DFT results

* amorphous indium-gallium oxide (2:1 In:Ga), O atom (bonded to 3 Ga; 2.78 Å from the defect) at an O vacancy holding one H (charge +1; as H on metal; the missing O was bonded to 2 In and 2 Ga; nearest metals Ga at 1.8 Å, Ga at 2.6 Å, In at 2.7 Å, Ga at 3.5 Å and Ga at 3.5 Å): HSE06 on r2SCAN geometries (remark: such values missed their lab check; a learned potential made the glass; includes a lasting rearrangement of the glass) ¹⁷O quadrupole coupling constant (C_Q) 6.85 MHz
* amorphous In-Ga oxide (In:Ga = 1:5), O atom (bonded to 1 In and 2 Ga at 1.82 to 2.13 Å), defect-free, quenched sample 4: r2SCAN with semicore states (remark: such values missed their lab check; a learned potential made the glass) ¹⁷O quadrupole coupling constant (C_Q) 5.00 MHz
* amorphous indium-zinc oxide (1:5 In:Zn), O atom (bonded to 4 Zn; 3.31 Å from the defect) at an O vacancy (charge 0; the missing O was bonded to 1 In and 3 Zn; nearest metals Zn at 1.5 Å, Zn at 2.0 Å, Zn at 2.4 Å, In at 2.5 Å and Zn at 3.1 Å): LAK on r2SCAN geometries (remark: such values missed their lab check; a learned potential made the glass) ¹⁷O quadrupole coupling constant (C_Q) 2.56 MHz
* amorphous indium-zinc oxide (2:1 In:Zn), O atom (bonded to 4 In at 2.07 to 2.22 Å), no defects, quench #4: r2SCAN with semicore states (remark: such values missed their lab check; a learned potential made the glass; the sign means little, as η is near 1) ¹⁷O quadrupole coupling constant (C_Q) 1.37 MHz
* non-crystalline In–Ga–Zn oxide with [In]:[Ga]:[Zn] = 1:3:6, O atom (bonded to 1 In and 3 Zn; 3.65 Å from the defect) at an O vacancy with one H 2.3 Å away (charge -1; as H on metal; the missing O was bonded to 1 Ga and 3 Zn; the metals nearest to the vacant site are Ga at 1.5 Å, Zn at 1.7 Å, Zn at 1.7 Å, Zn at 2.6 Å and In at 3.4 Å): HSE06 on r2SCAN geometries (remark: such values missed their lab check; a learned potential made the glass; metals trap two of the electrons, and in HSE06 such forms are almost never as stable as charge +1) ¹⁷O quadrupole coupling constant (C_Q) -2.38 MHz
* amorphous gallium-zinc oxide (2:1 Ga:Zn), O atom (bonded to 2 Ga and 1 Zn; 2.65 Å from the defect) at an O vacancy holding two H (charge +2; as one H on metal and a hydroxyl; the missing O was bonded to 2 Ga and 2 Zn; nearest metals Ga at 1.9 Å, Zn at 1.9 Å, Ga at 2.4 Å, Zn at 2.5 Å and Zn at 3.3 Å): r2SCAN (remark: such values missed their lab check; a learned potential made the glass) ¹⁷O quadrupole coupling constant (C_Q) 4.92 MHz, asymmetry parameter of the nuclear quadrupole interaction 0.62
* non-crystalline In–Ga–Zn oxide with [In]:[Ga]:[Zn] = 3:1:1, O atom (bonded to 3 In and 1 Zn; 2.94 Å from the defect) at an O vacancy holding one H (charge -1; as H on metal; the missing O was bonded to 2 In and 2 Zn; nearest metals Zn at 1.9 Å, In at 2.2 Å, In at 2.3 Å, Zn at 2.3 Å and Zn at 3.0 Å): r2SCAN (remark: such values missed their lab check; a learned potential made the glass; it may ionize in a larger cell; metals trap two of the electrons, and in HSE06 such forms are almost never as stable as charge +1) ¹⁷O quadrupole coupling constant (C_Q) -2.32 MHz, asymmetry parameter of the nuclear quadrupole interaction 0.64
* amorphous Ga-Zn oxide (Ga:Zn = 1:5), O atom (bonded to 1 Ga and 2 Zn; 3.60 Å from the defect) at interstitial H (charge -1; as H on metal; nearest metals Zn at 1.6 Å, Ga at 1.7 Å, Ga at 3.1 Å, Zn at 3.2 Å and Zn at 3.4 Å): HSE06 on r2SCAN geometries (remark: such values missed their lab check; a learned potential made the glass; usually not the lowest form at this charge) ¹⁷O quadrupole coupling constant (C_Q) 4.19 MHz
* amorphous indium-gallium oxide (1:2 In:Ga), O atom (bonded to 1 In and 2 Ga at 1.88 to 2.21 Å), no defects, quench #6: LAK on r2SCAN geometries (remark: such values missed their lab check; a learned potential made the glass) ¹⁷O quadrupole coupling constant (C_Q) 5.87 MHz
* a-Ga2O3, O atom (bonded to 3 Ga; 2.42 Å from the defect) at an O vacancy with one H 2.9 Å away (charge -1; as H on metal; the missing O was bonded to 3 Ga; the metals nearest to the vacant site are Ga at 1.3 Å, Ga at 1.6 Å, Ga at 2.6 Å, Ga at 3.5 Å and Ga at 3.5 Å): HSE06 on r2SCAN geometries (remark: such values missed their lab check; a learned potential made the glass; metals trap two of the electrons) ¹⁷O quadrupole coupling constant (C_Q) 6.18 MHz
* amorphous indium-gallium oxide (1:1 In:Ga), O atom (bonded to 2 In and 1 Ga; 1.54 Å from the defect) at interstitial H (charge -1; as a hydroxyl; nearest metals Ga at 2.4 Å, Ga at 2.6 Å, Ga at 2.6 Å, In at 2.7 Å and In at 3.4 Å): r2SCAN (remark: such values missed their lab check; a learned potential made the glass; metals trap two of the electrons, and in HSE06 such forms are almost never as stable as charge +1) ¹⁷O quadrupole coupling constant (C_Q) 3.35 MHz, asymmetry parameter of the nuclear quadrupole interaction 0.49
* amorphous gallium-zinc oxide (5:1 Ga:Zn), O atom (bonded to 3 Ga; 2.72 Å from the defect) at an O vacancy (charge 0; the missing O was bonded to 3 Ga; nearest metals Ga at 1.5 Å, Ga at 1.7 Å, Ga at 2.9 Å, Ga at 3.0 Å and Zn at 3.5 Å): HSE06 on r2SCAN geometries (remark: such values missed their lab check; a learned potential made the glass) ¹⁷O quadrupole coupling constant (C_Q) 6.48 MHz
* non-crystalline In–Ga–Zn oxide with [In]:[Ga]:[Zn] = 3:2:1, O atom (bonded to 4 In at 2.17 to 2.23 Å), no defects, quench #8: r2SCAN with semicore states (remark: such values missed their lab check; a learned potential made the glass) ¹⁷O quadrupole coupling constant (C_Q) -2.13 MHz
* non-crystalline In–Ga–Zn oxide with [In]:[Ga]:[Zn] = 2:2:1, O atom (bonded to 2 In and 1 Zn; to 2 In and 2 Zn without the defect; 1.80 Å from the defect) at interstitial H (charge +1; as a hydroxyl; nearest metals In at 2.7 Å, Zn at 2.9 Å, In at 3.0 Å, Zn at 3.0 Å and In at 3.0 Å): LAK on r2SCAN geometries (remark: such values missed their lab check; a learned potential made the glass; includes a lasting rearrangement of the glass) ¹⁷O quadrupole coupling constant (C_Q) 3.45 MHz
* amorphous indium-zinc oxide (1:2 In:Zn), O atom (bonded to 2 In and 2 Zn; to 3 In and 2 Zn without the defect; 3.07 Å from the defect) at an O vacancy (charge 0; the missing O was bonded to 2 In and 1 Zn; nearest metals In at 1.6 Å, Zn at 1.6 Å, In at 2.1 Å, Zn at 2.9 Å and Zn at 3.2 Å): LAK on r2SCAN geometries (remark: such values missed their lab check; a learned potential made the glass) ¹⁷O quadrupole coupling constant (C_Q) -1.93 MHz
* amorphous InGaZnO4, O atom (bonded to 1 Ga and 2 Zn; to 1 In, 1 Ga and 2 Zn without the defect; 2.86 Å from the defect) at an O vacancy holding one H (charge -1; as H on metal; the missing O was bonded to 1 In, 1 Ga and 1 Zn; nearest metals Zn at 1.7 Å, In at 1.9 Å, Ga at 2.3 Å, Ga at 2.6 Å and Ga at 3.1 Å): LAK on r2SCAN geometries (remark: such values missed their lab check; a learned potential made the glass; it may ionize in a larger cell; metals trap two of the electrons, and in HSE06 such forms are almost never as stable as charge +1; the sign means little, as η is near 1) ¹⁷O quadrupole coupling constant (C_Q) 4.13 MHz
* non-crystalline In–Ga–Zn oxide with [In]:[Ga]:[Zn] = 10:1:1, O atom (bonded to 3 In and 1 Ga; 3.63 Å from the defect) at interstitial H (charge -1; as a hydroxyl; nearest metals In at 2.5 Å, In at 2.6 Å, In at 2.7 Å, In at 2.7 Å and In at 3.0 Å): HSE06 on r2SCAN geometries (remark: such values missed their lab check; a learned potential made the glass; it may ionize in a larger cell; metals trap two of the electrons, and in HSE06 such forms are almost never as stable as charge +1; includes a lasting rearrangement of the glass) ¹⁷O quadrupole coupling constant (C_Q) -2.71 MHz
* non-crystalline In–Ga–Zn oxide with [In]:[Ga]:[Zn] = 5:1:6, O atom (bonded to 2 In and 2 Zn at 1.98 to 2.52 Å), no defects, quench #7: LAK on r2SCAN geometries (remark: such values missed their lab check; a learned potential made the glass) ¹⁷O quadrupole coupling constant (C_Q) 3.05 MHz
* amorphous gallium-zinc oxide (1:1 Ga:Zn), O atom (bonded to 2 Ga and 1 Zn; 3.19 Å from the defect) at interstitial H (charge +1; as a hydroxyl; nearest metals Ga at 2.4 Å, Ga at 2.5 Å, Ga at 2.6 Å, Zn at 2.9 Å and Zn at 3.1 Å): LAK on r2SCAN geometries (remark: such values missed their lab check; a learned potential made the glass; includes a lasting rearrangement of the glass; the sign means little, as η is near 1) ¹⁷O quadrupole coupling constant (C_Q) 4.01 MHz
* non-crystalline In–Ga–Zn oxide with [In]:[Ga]:[Zn] = 1:4:1, O atom (bonded to 1 In, 1 Ga and 2 Zn; 3.93 Å from the defect) at interstitial H (charge -1; as H on metal; nearest metals Ga at 1.6 Å, Ga at 1.8 Å, Zn at 2.8 Å, Ga at 3.1 Å and In at 3.2 Å): r2SCAN (remark: such values missed their lab check; a learned potential made the glass; usually not the lowest form at this charge) ¹⁷O quadrupole coupling constant (C_Q) 3.34 MHz, asymmetry parameter of the nuclear quadrupole interaction 0.59
* amorphous In-Ga-Zn oxide (In:Ga:Zn = 1:2:1), O atom (bonded to 1 In, 1 Ga and 1 Zn; 3.75 Å from the defect) at interstitial H (charge -1; as a hydroxyl; nearest metals Zn at 2.2 Å, Ga at 2.2 Å, In at 2.7 Å, Zn at 2.8 Å and Ga at 3.1 Å): LAK on r2SCAN geometries (remark: such values missed their lab check; a learned potential made the glass; metals trap two of the electrons, and in HSE06 such forms are almost never as stable as charge +1) ¹⁷O quadrupole coupling constant (C_Q) 3.81 MHz
* amorphous indium-zinc oxide (1:3 In:Zn), O atom (bonded to 2 In and 2 Zn; 3.33 Å from the defect) at an O vacancy with one H 3.7 Å away (charge -1; as H on metal; the missing O was bonded to 4 Zn; the metals nearest to the vacant site are Zn at 1.3 Å, Zn at 1.7 Å, Zn at 1.7 Å, Zn at 2.8 Å and In at 3.3 Å): r2SCAN (remark: such values missed their lab check; a learned potential made the glass; it may ionize in a larger cell; metals trap two of the electrons, and in HSE06 such forms are almost never as stable as charge +1; includes a lasting rearrangement of the glass) ¹⁷O quadrupole coupling constant (C_Q) 1.99 MHz, asymmetry parameter of the nuclear quadrupole interaction 0.68
* amorphous indium-zinc oxide (1:1 In:Zn), O atom (bonded to 3 Zn; to 1 In and 3 Zn without the defect; 3.41 Å from the defect) at interstitial H (charge -1; as a hydroxyl; nearest metals In at 2.2 Å, Zn at 2.3 Å, Zn at 2.3 Å, Zn at 2.5 Å and Zn at 2.8 Å): r2SCAN (remark: such values missed their lab check; a learned potential made the glass; it may ionize in a larger cell; metals trap two of the electrons, and in HSE06 such forms are almost never as stable as charge +1) ¹⁷O quadrupole coupling constant (C_Q) 5.06 MHz, asymmetry parameter of the nuclear quadrupole interaction 0.78
* non-crystalline In–Ga–Zn oxide with [In]:[Ga]:[Zn] = 4:1:1, O atom (bonded to 3 In and 1 Zn; 2.51 Å from the defect) at an O vacancy with one H 2.9 Å away (charge -1; as H on metal; the missing O was bonded to 3 In and 1 Zn; the metals nearest to the vacant site are In at 1.9 Å, In at 2.1 Å, Zn at 2.2 Å, In at 2.2 Å and In at 3.6 Å): LAK on r2SCAN geometries (remark: such values missed their lab check; a learned potential made the glass; it may ionize in a larger cell; metals trap two of the electrons, and in HSE06 such forms are almost never as stable as charge +1) ¹⁷O quadrupole coupling constant (C_Q) 4.43 MHz
* non-crystalline In–Ga–Zn oxide with [In]:[Ga]:[Zn] = 4:2:3, O atom (bonded to 1 In, 2 Ga and 1 Zn; 2.79 Å from the defect) at an O vacancy holding one H (charge -1; as H on metal; the missing O was bonded to 1 In, 1 Ga and 2 Zn; nearest metals Zn at 1.6 Å, Ga at 1.7 Å, Zn at 2.0 Å, In at 2.6 Å and Zn at 3.2 Å): LAK on r2SCAN geometries (remark: such values missed their lab check; a learned potential made the glass; it may ionize in a larger cell; metals trap two of the electrons, and in HSE06 such forms are almost never as stable as charge +1) ¹⁷O quadrupole coupling constant (C_Q) -1.77 MHz
* amorphous gallium-zinc oxide (1:2 Ga:Zn), O atom (bonded to 1 Ga and 2 Zn; 3.20 Å from the defect) at an O vacancy with one H 4.0 Å away (charge -1; as H on metal; the missing O was bonded to 1 Ga and 2 Zn; the metals nearest to the vacant site are Zn at 1.4 Å, Zn at 1.7 Å, Ga at 2.1 Å, Ga at 3.1 Å and Zn at 3.2 Å): r2SCAN (remark: such values missed their lab check; a learned potential made the glass; metals trap two of the electrons, and in HSE06 such forms are almost never as stable as charge +1) ¹⁷O quadrupole coupling constant (C_Q) 6.41 MHz, asymmetry parameter of the nuclear quadrupole interaction 0.38
* amorphous In-Ga-Zn oxide (In:Ga:Zn = 2:3:1), O atom (bonded to 1 In, 1 Ga and 1 Zn; 3.11 Å from the defect) at an O vacancy holding two H (charge 0; as two H on metals; the missing O was bonded to 1 In, 2 Ga and 1 Zn; nearest metals Ga at 2.0 Å, Ga at 2.2 Å, In at 2.3 Å, Zn at 2.8 Å and Ga at 3.4 Å): r2SCAN (remark: such values missed their lab check; a learned potential made the glass) ¹⁷O quadrupole coupling constant (C_Q) 4.51 MHz, asymmetry parameter of the nuclear quadrupole interaction 0.14
* non-crystalline In–Ga–Zn oxide with [In]:[Ga]:[Zn] = 2:1:2, O atom (bonded to 2 In and 2 Zn; 2.80 Å from the defect) at an O vacancy with one H 3.5 Å away (charge -1; as H on metal; the missing O was bonded to 2 In and 1 Zn; the metals nearest to the vacant site are In at 1.6 Å, Zn at 1.7 Å, Zn at 1.8 Å, In at 3.6 Å and Zn at 4.0 Å): HSE06 on r2SCAN geometries (remark: such values missed their lab check; a learned potential made the glass; metals trap two of the electrons, and in HSE06 such forms are almost never as stable as charge +1) ¹⁷O quadrupole coupling constant (C_Q) -1.46 MHz
* amorphous In-Ga oxide (In:Ga = 3:1), O atom (bonded to 3 In at 2.12 to 2.21 Å), defect-free, quenched sample 8: r2SCAN with semicore states (remark: such values missed their lab check; a learned potential made the glass; the sign means little, as η is near 1) ¹⁷O quadrupole coupling constant (C_Q) 1.99 MHz
* amorphous In-Zn oxide (In:Zn = 5:1), O atom (bonded to 4 In; 2.85 Å from the defect) at an O vacancy with one H 3.4 Å away (charge -1; as H on metal; the missing O was bonded to 3 In and 1 Zn; the metals nearest to the vacant site are In at 1.7 Å, In at 2.0 Å, In at 2.4 Å, In at 2.5 Å and Zn at 3.7 Å): LAK on r2SCAN geometries (remark: such values missed their lab check; a learned potential made the glass; the structure isn't a minimum in HSE06; it may ionize in a larger cell; metals trap two of the electrons, and in HSE06 such forms are almost never as stable as charge +1) ¹⁷O quadrupole coupling constant (C_Q) -3.92 MHz
* amorphous In-Ga-Zn oxide (In:Ga:Zn = 3:1:2), O atom (bonded to 1 In and 2 Ga; 3.57 Å from the defect) at an O vacancy holding two H (charge +2; as one H on metal and a hydroxyl; the missing O was bonded to 1 In and 2 Zn; nearest metals Zn at 1.9 Å, Zn at 2.0 Å, In at 2.1 Å, In at 3.3 Å and Ga at 3.4 Å): HSE06 on r2SCAN geometries (remark: such values missed their lab check; a learned potential made the glass) ¹⁷O quadrupole coupling constant (C_Q) 4.40 MHz
* non-crystalline In–Ga–Zn oxide with [In]:[Ga]:[Zn] = 1:3:2, O atom (bonded to 1 In and 2 Ga; 3.39 Å from the defect) at interstitial H (charge -1; as a hydroxyl; nearest metals Ga at 2.3 Å, Zn at 2.5 Å, Zn at 3.0 Å, In at 3.2 Å and Zn at 3.4 Å): r2SCAN (remark: such values missed their lab check; a learned potential made the glass; metals trap two of the electrons, and in HSE06 such forms are almost never as stable as charge +1) ¹⁷O quadrupole coupling constant (C_Q) -3.80 MHz, asymmetry parameter of the nuclear quadrupole interaction 0.82